First-principles data

- Cu₃PSe₄ [I-42m]: vdW-DF3-opt1 lowest optical phonon at the zone centre (negative if imaginary) 49.39 cm⁻¹
- O3-type NaCoO₂, +1% uniaxial strain along [1-100], other dimensions held: DFT-PBEsol lowest optical phonon at the zone centre (negative if imaginary) 191.8 cm⁻¹